{"formula": "AgGa2Al5", "sg": "Fmmm", "xc": "PET-MAD-S 1.6 (machine-learned potential)", "lowest q = 0 optical phonon frequency ν_opt (minus sign if imaginary) [1/cm]": 65.44}
{"formula": "CdMgSSe", "sg": "P-4m2", "xc": "PET-MAD-S 1.6 (machine-learned potential)", "lowest q = 0 optical phonon frequency ν_opt (minus sign if imaginary) [1/cm]": 47.12}